Computed values

otherwise H-covered 4H-SiC(0001), reaction B(CH3)3(g) → B(CH3)2* + CH3* (dissociative adsorption) at two neighbouring top atoms (bare Si and bare Si), cell cross-section 0.98 nm² parallel to the surface | ωB97M-V//r²SCAN+rVV10 (remark: r2SCAN+rVV10 missed its lab check on barriers; a spin crossing wasn't calculated; its electronic state is in doubt) | ETS − E(separated reactants) -1.09 eV
Si, Y interstitial, charge +1, spin 1, about C3v symmetry, nucleus: Y with 10 Si at 2.56 to 2.87 Å, part of the defect and with the most spin | DD-PBE0 on HSE06 geometries (remark: the ground state is unsure) | Voronoi spin population of the atom 0.294 electrons
gaseous Mo(C6H9)(C5H5)(CO)2 (C6H9 has SMILES C1=CCCC[CH-]1), from the crystal with space group P21/c, 4 formula units per primitive cell, hypothetical packing copied from the Cr analogue | rev-vdW-DF2 | dipole moment 4.37 D | mean bond length ⟨d(Mo–C)⟩ 2.267 Å
GaAs, H interstitial, charge 0, spin 1/2, about C3v symmetry, nucleus: Ga with 4 As at 2.44 to 2.46 Å, 5.86 Å from the atom with the most spin, mean of 3 alike | DD-PBE0 on HSE06 geometries (remark: this charge is never the stable one; the isotropic part lacks core polarization) | gallium-69 contact hyperfine constant 109 MHz | axial hyperfine coupling constant b of ⁶⁹Ga (with A∥ = a + 2b) 2.76 MHz
underdense amorphous InGaZnO4 of density 5.53 g/cm³, O atom (bonded to 2 Ga at 1.76 to 1.79 Å), defect-free, melt-quenched sample 5 | r²SCAN with semicore states (remark: such values missed their lab check; a learned potential made the glass) | ¹⁷O QCC (C_Q) -6.66 MHz
monolayer α-In2Se3 (tetrahedral side up) atop monolayer α-In2Se3 (tetrahedral side down) in the AbBcA BaCcB arrangement, under -2% biaxial strain, stacking listed bottom to top, anions in uppercase | rev-vdW-DF2 with spin-orbit coupling (remark: not checked against measurements; a layer's own planes slip at some shifts, so it may keep its form only by symmetry) | average electrostatic potential at the top-layer atoms relative to the bottom-layer atoms 28.6 mV
amorphous MoO3 with 4.1 OH per nm² (a model of molybdenum's native oxide), reaction O-H* + HfCl4 → O-HfCl3* + HCl at a full inhibitor layer of (dimethylamino)trimethylsilane (bound by SiMe3(NMe2) + H* → SiC3H9* + C2H7N; 2.7 per nm²), 1.46 nm² cell, gas at 10 Pa | transition-state theory on rev-vdW-DF2//r²SCAN+rVV10 (remark: not checked against measurements; a surface atom is drawn up, over an unknown barrier; from a constrained structure, not a true saddle; one patch of a glass that a learned potential made; the products lie above the transition state; with estimated vibrations) | log10 of the net rate per site in s⁻¹ at 150 °C, ignoring competing reactions -0.9 | log10 of the net rate per site in s⁻¹ at 250 °C, ignoring competing reactions -0.3 | log10 of the net rate per site in s⁻¹ at 350 °C, ignoring competing reactions 0.2
N dangling bond with three Ga back bonds close to the interface of Si3N4 on (1-100) GaN, 1.0 Å into the GaN from interface 2, total charge 0, reaction: N• + H2 → N-H + H | HISS (remark: one path at one site in one model; the start was held apart, and is no minimum; a doubtful saddle; no saddle lies above both ends; more than one step, with one saddle converged; not checked against measurements) | forward energy barrier 0.00 eV
the reaction Ru(EtCp)(dmpd)* + O* → Ru(CH3C(CH2)CC(CH2)CH3)(EtCp)* + OH* on Ru(10-11), dmpd: 2,4-dimethylpentadienyl | rev-vdW-DF2 | C-H bond length in the transition state (breaking bond) 1.55 Å | transition-state H–O distance for the bond being formed 1.17 Å | TS imaginary mode frequency with a frozen slab (absolute value) 1270 1/cm | net Bader charge on the adsorbate in the activated complex -0.84 e | ZPE difference between transition state and initial state -0.15 eV
gaseous CH2(SiCl3)2, name: bis(trichlorosilyl)methane | ωB97M-V//ωB97X-D3(BJ) | cation relaxation energy (E_relaxed − E_neutral geometry) -0.78 eV
hcp Zr, relaxed using the r2SCAN functional | LAK | ρ₀λ product along a (constant mean free path approximation) 16.6 ×10⁻¹⁶ Ω m² | resistivity–mean free path product for transport along c, constant-λ approximation 12.5 ×10⁻¹⁶ Ω m² | resistivity-mean free path product ρλ in the constant-λ approximation (from the orientationally averaged conductivity) 15.0 ×10⁻¹⁶ Ω m²
the gas-phase dissociative electron attachment e⁻ + SnF2 → SnF + F⁻ | PBE0-D3(BJ)//ωB97X-D3(BJ) (remark: not checked against measurements) | thermochemical threshold Eth(0 K) 1.88 eV